Computed values

PBEsol run on KPbP (space group Imma) (remark: doubtful: it includes the strain energy of another functional's geometry) finished: enthalpy of mixing ΔH_mix from the Fd-3m end members KPb2 and KP2 = -20.79 meV per atom
LDA run on K2PbP3 (space group R-3m) (remark: doubtful: the cell and its end members may not have kept one structure) finished: enthalpy of mixing ΔH_mix from the Fd-3m end members KPb2 and KP2 = 2.750 meV per atom
PBE run on K2Pb3P (space group R-3m) (remark: doubtful: the cell and its end members may not have kept one structure) finished: enthalpy of mixing ΔH_mix from the Fd-3m end members KPb2 and KP2 = -26.00 meV per atom